Relaxed structures from a DFT study of a C vacancy near the interface of SiO2 on the polar faces of 4H-SiC (model 3)

They can include metastable forms and reference structures, such as a clean host or a free molecule. Learned potentials proposed many of the starting structures, and made any amorphous part.

A periodic cell (C181H16O124Si238), relaxed in HSE06:
559
Lattice="10.6704 11.089 0 -11.524 11.089 0 -0.2774 0.1456 26.3739" pbc="T T T"
C 4.122 4.481 0.626
C 3.287 7.464 0.612
C 3.703 15.58 0.605
C 2.852 18.574 0.593
C -5.584 9.646 0.681
C 5.516 9.621 0.709
C -0.378 11.131 0.746
C -3.48 11.87 0.661
C 7.611 11.865 0.694
C -6.492 12.608 0.709
C 4.612 12.6 0.711
C 1.542 13.26 0.744
C -1.382 14.092 0.72
C -4.387 14.842 0.684
C 6.719 14.846 0.683
C 0.735 16.305 0.747
C 1.961 2.175 0.765
C -0.958 3.004 0.75
C 1.17 5.211 0.78
C -1.788 5.957 0.808
C -4.775 6.706 0.765
C 6.316 6.695 0.782
C 0.346 8.159 0.804
C -2.574 8.968 0.818
C 8.52 8.972 0.822
C -8.683 10.408 0.84
C 2.421 10.397 0.837
C -11.482 11.136 0.767
C -2.221 17.051 0.789
C -0.087 19.258 0.8
Si 3.297 13.831 1.237
Si -2.24 4.234 1.335
Si 2.883 5.728 1.304
Si -6.079 7.939 1.301
Si 5.017 7.917 1.338
Si -6.908 10.88 1.29
Si 4.195 10.869 1.294
Si -1.741 12.344 1.269
Si 9.35 12.345 1.294
Si -4.778 13.103 1.306
Si 6.318 13.108 1.321
Si -7.808 13.829 1.253
Si 0.312 14.578 1.331
Si -2.665 15.321 1.31
Si -5.672 16.057 1.317
Si 5.43 16.065 1.305
Si 2.446 16.826 1.266
Si 0.735 3.488 1.362
Si -0.093 6.446 1.388
Si -3.057 7.195 1.356
Si 2.04 8.645 1.386
Si -0.857 9.435 1.411
Si -3.911 10.175 1.359
Si 7.183 10.169 1.387
Si -0.526 17.541 1.37
Si -3.489 18.286 1.352
Si 1.607 19.745 1.382
Si -1.289 20.527 1.422
Si -9.894 11.627 1.637
Si 1.209 11.623 1.621
C -2.235 4.228 3.227
C 2.912 5.72 3.222
C -3.071 7.206 3.237
C -6.082 7.936 3.197
C 5.017 7.911 3.241
C -3.919 10.149 3.23
C -6.927 10.881 3.201
C 4.177 10.871 3.208
C -1.781 12.352 3.19
C 9.309 12.357 3.215
C -4.782 13.09 3.188
C 6.308 13.102 3.208
C -7.797 13.841 3.173
C 3.306 13.84 3.164
C 0.335 14.576 3.22
C -2.651 15.311 3.2
C -5.647 16.047 3.204
C 5.439 16.062 3.195
C 2.465 16.814 3.176
C -3.501 18.298 3.232
C 0.756 3.491 3.251
C -0.083 6.451 3.269
C 2.052 8.654 3.272
C -0.908 9.416 3.285
C 7.173 10.15 3.256
C -0.519 17.544 3.251
C 1.617 19.751 3.267
C -1.342 20.507 3.297
C -9.903 11.626 3.427
C 1.198 11.621 3.41
Si 2.469 3.993 3.849
Si -3.514 5.467 3.841
Si -4.366 8.422 3.844
Si -5.214 11.368 3.834
Si -3.071 13.585 3.82
Si 8.018 13.591 3.846
Si -6.074 14.32 3.806
Si 5.017 14.338 3.82
Si 2.043 15.083 3.822
Si -0.941 15.816 3.845
Si -3.925 16.549 3.819
Si 4.163 17.299 3.828
Si 0.316 1.787 3.92
Si -0.524 4.729 3.873
Si 4.623 6.174 3.897
Si 1.627 6.934 3.891
Si -1.361 7.688 3.885
Si 6.73 8.418 3.865
Si -7.35 9.163 3.861
Si 3.752 9.151 3.88
Si 0.778 9.877 3.947
Si -2.208 10.642 3.865
Si 8.884 10.645 3.885
Si 5.88 11.377 3.855
Si -8.172 12.135 3.898
Si 2.927 12.126 3.886
Si -0.104 12.873 3.898
Si 1.189 18.028 3.87
Si -1.797 18.776 3.887
Si 0.345 20.97 3.956
C 2.474 3.998 5.75
C -3.514 5.468 5.735
C -4.37 8.414 5.736
C -5.215 11.348 5.719
C 5.878 11.375 5.747
C -3.073 13.587 5.716
C 8.014 13.596 5.742
C -6.061 14.285 5.684
C 5.023 14.34 5.719
C 2.051 15.084 5.724
C -0.915 15.821 5.731
C -3.882 16.547 5.693
C 4.164 17.303 5.724
C 0.324 1.788 5.797
C -0.518 4.737 5.765
C 4.67 6.135 5.846
C 1.636 6.942 5.781
C -1.367 7.689 5.772
C 6.724 8.414 5.757
C 3.75 9.15 5.772
C -7.357 9.171 5.754
C 0.768 9.895 5.819
C -2.221 10.637 5.755
C 8.869 10.642 5.774
C -8.187 12.143 5.787
C 2.911 12.125 5.771
C -0.095 12.871 5.776
C 1.188 18.039 5.76
C -1.811 18.776 5.781
C 0.333 20.991 5.828
Si -4.786 13.062 6.314
Si -2.609 15.32 6.32
Si 5.442 16.069 6.346
Si 0.767 3.514 6.395
Si -2.229 4.239 6.361
Si 2.914 5.708 6.41
Si -0.084 6.461 6.397
Si -3.083 7.192 6.365
Si -6.081 7.933 6.365
Si 5.028 7.909 6.403
Si 2.045 8.666 6.42
Si -0.948 9.41 6.41
Si -3.933 10.131 6.359
Si 7.156 10.138 6.378
Si -6.921 10.891 6.377
Si 4.177 10.882 6.389
Si -9.907 11.647 6.41
Si 1.191 11.638 6.401
Si -1.799 12.363 6.368
Si 9.289 12.37 6.389
Si 6.301 13.105 6.352
Si -7.756 13.878 6.376
Si 3.324 13.857 6.365
Si 0.351 14.596 6.373
Si -5.483 15.909 6.415
Si 2.464 16.808 6.368
Si -0.518 17.549 6.381
Si -3.528 18.262 6.372
Si 1.615 19.757 6.408
Si -1.384 20.497 6.417
C -2.225 4.249 8.241
C -3.089 7.202 8.246
C -3.94 10.132 8.245
C -1.801 12.364 8.239
C -4.794 13.064 8.188
C 6.293 13.107 8.234
C 3.308 13.867 8.245
C -2.604 15.329 8.194
C 5.433 16.077 8.231
C 0.766 3.527 8.283
C 2.841 5.768 8.29
C -0.103 6.485 8.285
C -6.093 7.94 8.251
C 4.964 7.967 8.283
C 2.011 8.699 8.308
C -0.96 9.424 8.298
C 7.144 10.134 8.264
C -6.938 10.909 8.255
C 4.154 10.903 8.27
C -9.907 11.67 8.301
C 1.176 11.652 8.294
C 9.288 12.37 8.262
C -7.717 13.969 8.261
C 0.345 14.603 8.261
C 2.45 16.819 8.257
C -0.532 17.568 8.268
C -3.611 18.214 8.258
C 1.601 19.772 8.294
C -1.404 20.496 8.305
Si -4.37 14.848 8.592
Si -3.943 3.755 8.832
Si -3.506 11.862 8.838
Si 2.071 2.329 8.925
Si -0.949 3.005 8.878
Si 1.16 5.255 8.93
Si -1.806 5.983 8.88
Si -4.795 6.718 8.859
Si 3.266 7.476 8.941
Si -2.659 8.915 8.912
Si 8.4 8.884 8.924
Si -5.656 9.668 8.871
Si 5.43 9.674 8.899
Si -8.64 10.413 8.909
Si 2.448 10.418 8.922
Si -0.536 11.15 8.922
Si 10.558 11.151 8.931
Si 7.58 11.869 8.864
Si 4.573 12.633 8.871
Si -6.512 12.651 8.853
Si 1.616 13.378 8.912
Si -1.366 14.085 8.851
Si 3.72 15.584 8.88
Si 0.745 16.333 8.9
Si -2.247 17.059 8.862
Si 2.873 18.535 8.913
Si -0.107 19.286 8.938
Si 4.166 4.666 8.986
Si 6.133 6.684 8.957
Si 0.314 8.207 8.951
C -4.426 14.905 10.543
C -3.944 3.764 10.694
C -4.79 6.726 10.734
C -3.533 11.878 10.704
C 7.567 11.866 10.733
C -6.551 12.642 10.73
C -1.395 14.095 10.725
C -2.222 17.093 10.742
C -0.123 0.075 10.837
C 2.038 2.306 10.827
C -0.956 3.002 10.754
C 4.098 4.519 10.844
C 1.155 5.26 10.826
C -1.792 5.996 10.764
C 6.29 6.757 10.801
C -2.654 8.918 10.823
C -5.665 9.664 10.753
C 5.426 9.669 10.78
C -8.652 10.418 10.799
C 2.443 10.422 10.816
C -0.553 11.168 10.83
C 4.555 12.637 10.754
C 1.605 13.392 10.819
C 3.707 15.589 10.771
C 0.737 16.343 10.797
C 2.861 18.533 10.82
C -3.084 20.001 10.832
C 3.276 7.454 10.851
C 0.321 8.226 10.87
C -0.101 19.309 10.854
Si -4.822 13.151 11.204
Si -2.683 15.357 11.236
Si -2.226 4.258 11.305
Si -5.234 4.997 11.292
Si 6.285 13.12 11.276
Si -5.681 16.103 11.293
Si 0.728 3.531 11.415
Si -3.088 7.172 11.427
Si -6.085 7.932 11.373
Si 4.995 7.95 11.419
Si 7.142 10.149 11.387
Si -3.955 10.157 11.364
Si -6.936 10.909 11.37
Si 4.157 10.911 11.398
Si -9.926 11.662 11.428
Si 1.165 11.665 11.433
Si -1.873 12.398 11.403
Si 9.23 12.392 11.424
Si 0.292 14.62 11.392
Si -0.528 17.579 11.446
Si -3.513 18.263 11.44
Si 2.837 5.731 11.512
Si -0.106 6.496 11.47
Si -9.058 8.71 11.477
Si 2.03 8.719 11.505
Si -0.964 9.455 11.509
Si -7.779 13.883 11.476
Si 3.321 13.883 11.463
Si 2.433 16.804 11.462
Si -1.386 20.536 11.505
C -4.818 13.124 13.019
C -2.199 4.273 13.126
C -5.253 5.005 13.105
C 6.277 13.102 13.085
C -2.644 15.361 13.066
C -5.678 16.092 13.107
C -6.081 7.9 13.244
C -3.97 10.133 13.236
C 0.699 3.538 13.293
C 5.009 7.903 13.284
C 7.13 10.124 13.259
C -6.916 10.907 13.251
C 4.179 10.904 13.282
C -9.927 11.698 13.311
C 1.164 11.701 13.314
C -1.929 12.412 13.325
C 9.172 12.408 13.348
C 0.262 14.629 13.27
C -0.077 6.511 13.388
C -3.085 7.126 13.35
C -9.026 8.743 13.409
C 2.065 8.748 13.441
C 3.354 13.891 13.441
C 2.425 16.784 13.419
C -0.502 17.594 13.364
C -3.504 18.209 13.362
C 2.846 5.702 13.462
C -0.96 9.484 13.468
C -7.736 13.886 13.451
C -1.379 20.566 13.464
Si -5.207 11.458 13.722
Si 0.228 1.813 13.834
Si -2.828 2.674 13.847
Si -4.371 8.375 13.82
Si 6.731 8.366 13.841
Si 5.89 11.44 13.772
Si -0.206 12.908 13.821
Si -3.255 13.764 13.803
Si 4.194 17.247 13.845
Si -0.595 4.781 13.887
Si -3.574 5.284 13.863
Si 4.625 6.153 13.865
Si -7.251 9.184 13.937
Si -8.173 12.129 13.909
Si 2.918 12.135 13.915
Si -5.88 14.406 13.86
Si 5.209 14.41 13.873
Si -1.039 15.867 13.851
Si -3.997 16.365 13.853
Si 2.378 3.93 14.044
Si -1.402 7.707 14.007
Si 3.841 9.185 13.978
Si -2.337 10.687 13.975
Si 8.769 10.677 13.989
Si 1.943 15.024 14.021
Si 1.212 18.107 14.016
Si -1.817 18.79 14.004
Si 1.631 7.024 14.054
Si -10.3 10.012 14.053
Si 0.787 10.021 14.064
C -3.949 3.751 15.086
C -4.358 14.821 15.063
O -5.075 11.705 15.334
O 0.08 1.878 15.444
O -4.403 8.278 15.444
O 6.029 11.664 15.386
O -0.359 12.98 15.431
O -0.894 4.852 15.518
O 4.868 5.937 15.47
O -6.252 5.958 15.455
H -1.428 7.682 15.489
O 6.704 8.268 15.464
O -8.112 11.937 15.53
O 2.972 11.952 15.538
O -1.364 15.936 15.483
H -1.822 18.763 15.486
O -6.882 9.164 15.566
O 4.224 9.164 15.606
O -2.661 10.71 15.607
O 8.457 10.685 15.623
O 1.597 14.748 15.65
O 2.037 3.643 15.672
O 1.743 7.231 15.691
O -10.094 10.259 15.698
O 0.984 10.278 15.708
O 1.341 18.319 15.65
H -4.344 14.802 16.147
H -3.947 3.747 16.171
Si -4.012 11.142 16.412
Si 7.115 11.109 16.447
Si 0.999 2.656 16.512
Si -5.562 8.768 16.46
Si 5.551 8.755 16.489
Si 0.561 13.764 16.494
Si -9.137 11.267 16.582
Si 1.941 11.286 16.59
Si 4.27 17.158 17.049
Si -0.587 4.896 17.103
Si 4.716 6.052 17.065
Si -1.038 16.001 17.067
Si 1.858 6.771 17.238
O -4.828 9.991 17.229
Si 1.422 17.869 17.202
O 6.302 9.959 17.271
O -9.832 12.544 17.324
O 1.249 12.571 17.32
O -3.648 12.32 17.434
O 0.141 16.989 17.444
O -0.012 3.436 17.502
O 0.596 5.869 17.51
O 3.179 5.894 17.473
O 5.22 7.536 17.495
O -5.896 7.556 17.476
O 7.501 12.283 17.467
O -0.45 14.551 17.479
O 2.735 16.987 17.461
O -8.388 10.544 17.803
O 2.677 10.557 17.814
O -6.018 15.951 17.796
O 5.062 15.971 17.782
O -1.771 5.51 18.026
O -2.204 16.604 18.02
O 1.825 7.849 18.442
O 1.389 18.946 18.407
Si -3.926 12.756 18.941
Si 7.179 12.764 18.951
O -4.473 14.273 19.019
O 6.594 14.268 18.964
Si -5.787 15.198 19.204
Si 5.288 15.194 19.177
O -0.587 7.65 19.446
Si -8.505 10.537 19.417
Si 2.56 10.547 19.428
Si -1.906 17.378 19.442
O -1.008 18.744 19.43
Si -1.471 6.275 19.451
O -7.042 14.272 19.636
O 4.033 14.266 19.605
Si 0.911 8.22 19.74
O -5.004 11.779 19.666
O 6.111 11.78 19.682
O -2.523 12.64 19.743
Si 0.491 19.314 19.716
O -9.925 9.833 19.837
O 8.563 12.725 19.79
O -7.252 9.618 19.9
O 3.82 9.64 19.915
O 1.15 9.831 19.853
O -2.921 6.682 20.016
O -3.357 17.813 19.981
O -8.441 12.031 20.058
O 2.617 12.043 20.061
O -5.111 5.209 20.32
O -5.525 16.323 20.33
O -0.683 5.172 20.354
O -1.144 16.287 20.379
O -5.219 7.855 20.529
O 5.861 7.887 20.492
Si 3.412 13.284 20.745
Si -4.324 6.536 20.79
Si -7.665 13.274 20.761
Si -4.753 17.672 20.767
Si -6.313 8.94 21.029
Si 4.766 8.953 21.03
O 1.361 7.627 21.191
O 0.943 18.718 21.165
Si -5.236 11.695 21.278
Si 5.849 11.704 21.289
Si -2.44 12.713 21.349
Si 8.617 12.799 21.397
O -5.5 10.165 21.726
O 5.577 10.175 21.738
O -6.483 12.636 21.668
O 4.592 12.644 21.651
O 2.499 14.165 21.737
O -1.684 3.203 21.841
Si -0.734 4.503 21.821
O -8.589 14.141 21.756
O -2.007 14.189 21.773
Si -1.165 15.553 21.816
O -3.904 12.321 21.949
O 3.812 8.144 22.041
O -7.286 8.163 22.046
O -1.406 11.649 21.975
O 9.685 11.769 22.022
O 7.165 12.344 21.979
O 2.803 5.7 22.101
O 2.392 16.813 22.098
Si 2.48 7.276 22.309
O -4.407 17.516 22.342
Si 2.051 18.385 22.299
O 0.704 4.142 22.428
O -3.988 6.329 22.365
O 0.287 15.279 22.437
Si 2.302 4.254 22.625
Si 1.888 15.367 22.618
O -1.432 5.585 22.776
O -1.949 16.518 22.821
O -2.282 9.55 23.276
O 8.74 9.666 23.284
Si -2.842 5.948 23.428
Si -1.578 11 23.436
Si -3.3 17.095 23.427
Si 9.495 11.087 23.467
O 2.049 7.576 23.88
O 1.601 18.703 23.86
O -0.112 11.034 24.114
O -11.23 11.053 24.134
O 2.692 4.183 24.211
O 2.306 15.285 24.196
O -2.795 18.379 24.25
O -2.508 7.214 24.351
Si -3.027 8.71 24.44
O -2.514 11.84 24.436
Si -3.431 19.823 24.435
O -3.271 4.806 24.46
O -4.634 8.681 24.519
O 8.595 11.949 24.487
O -3.893 16.108 24.53
O 6.492 8.575 24.571
O -6.286 15.106 24.648
O 4.879 15.269 24.613
O -7.132 9.124 24.698
O 3.999 9.061 24.712
O 5.988 11.045 24.696
O -5.177 11.159 24.689
O 6.625 13.466 24.698
O -4.267 13.561 24.662
O 4.098 6.359 24.782
O 3.651 17.508 24.77
Si 3.907 4.78 25.129
Si -7.924 7.745 25.057
Si 3.197 7.691 25.073
Si 3.502 15.924 25.11
Si 5.415 9.625 25.231
Si -5.715 9.708 25.2
Si -3.922 12.089 25.182
Si 7.158 12.058 25.219
Si 6.339 14.944 25.202
Si -4.782 14.963 25.211
Si -10.702 11.486 25.586
Si 0.411 11.471 25.568
O 1.366 1.965 25.74
O 0.956 13.039 25.72
O -2.518 9.379 25.809
O 8.572 9.41 25.814
O 1.756 10.536 25.802
O -9.356 10.552 25.808
H -1.197 3.172 26.027
H -5.033 6.856 26.044
H -6.773 12.737 25.985
H 4.346 12.724 25.987
H -1.621 14.257 25.997
H 0.403 16.448 26.023
H 0.855 5.352 26.056
H -2.029 6.12 26.093
H 6.048 6.845 26.062
H 0.07 8.31 26.082
H -2.467 17.225 26.074
H -0.368 19.422 26.078
